We ran DFT-r2SCAN on Y10NiAl3(10-11) surface (space group P63/mmc) (terminated by 2 Y over 2 Y and 3 Y and, on the other side, terminated by Y over 2 Al) and found that its mean surface energy is 1.17 J/m² and its mean tensile surface stress averaged over directions is 1.0 N/m.
We ran DFT-r2SCAN on SmZnTl(11-21) surface (space group P63/mmc) (terminated by Sm over ZnTl and, on the other side, terminated by ZnTl over Sm) and found that its mean surface energy is 1.17 J/m² and its mean tensile surface stress averaged over directions is 1.2 N/m.
When Ba2NiF6(001) surface (space group I4/mmm) (terminated by half a plane of Ba over 2 F and, on the other side, terminated by half a plane of Ba over F) is calculated with r2SCAN+U, the mean surface energy is 0.88 J/m² and the mean tensile surface stress averaged over directions is 0.2 N/m.
When La14MgIn(101) surface (space group P4/mmm) (terminated by La7In over La7Mg and, on the other side, terminated by La7Mg over La7In) is calculated with DFT-r2SCAN, the mean surface energy is 0.72 J/m² and the mean tensile surface stress averaged over directions is 0.4 N/m.
We ran DFT-r2SCAN on Ca2Si5N8(110) surface (space group Cc) (terminated by SiN (out of SiN2) over N and, on the other side, terminated by N (out of SiN2) over Si) and found that its mean surface energy is 1.83 J/m², its filled surface states above valence top is 0.29 eV, its empty surface states below conduction bottom is 0.88 eV and its mean tensile surface stress averaged over directions is 0.1 N/m.
We ran DFT-r2SCAN on the (100) surface of orthorhombic TiNiSi (space group Pnma) (ending in half a plane of Ti over Ti and, on the other side, ending in half a plane of Ti over Ni) and found that its mean surface energy is 2.80 J/m² and its mean tensile surface stress averaged over directions is 0.2 N/m.
We ran DFT-r2SCAN on IrPt3Si4(011) surface (space group Pm) (terminated by 2 Si over 2 Pt and, on the other side, terminated by 2 Si over IrPt) and found that its mean surface energy is 1.47 J/m² and its mean tensile surface stress averaged over directions is 0.4 N/m.
When Pr5Ni6In11(010) surface (space group Cmmm) (terminated by 2 Ni over 2 In and, on the other side, terminated by Ni over PrIn5) is calculated with DFT-r2SCAN, the mean surface energy is 1.14 J/m² and the mean tensile surface stress averaged over directions is 1.0 N/m.